First-principles data

* a parallel bilayer of WSi2N4 in AbBcBbA AbBcBbA stacking, at +2% biaxial strain, sites lettered from the bottom, anions in capitals: optB86b-vdW (remark: not checked against measurements) energy relative to AbBcBbA BcCaCcB stacking 66.95 meV per unit cell, interlayer spacing between the facing atomic planes 3.500 Å
* bilayer of MoSiGeN4 (N-Si-N-Mo-N-Ge-N from the bottom) on WSi2N4 midway between AbBcBbA BcCaCcB and AbBcBbA CaAbAaC stacking, sites lettered from the bottom, anions in capitals, strained to a common lattice: optB86b-vdW (remark: not checked against measurements) energy relative to AbBcBbA BcCaCcB stacking 12.59 meV per unit cell, interlayer spacing between the facing atomic planes 3.072 Å, electrostatic potential step (vacuum above minus below) -566.6 mV
* bilayer of WSiGeN4 (N-Ge-N-W-N-Si-N from the bottom) on WSi2N4 in AbBcBbA AbBcBbA stacking, sites lettered from the bottom, anions in capitals, strained to a common lattice: rev-vdW-DF2 (remark: not checked against measurements) energy relative to AbBcBbA BcCaCcB stacking 59.75 meV per unit cell, interlayer spacing between the facing atomic planes 3.445 Å, electrostatic potential step (vacuum above minus below) 533.3 mV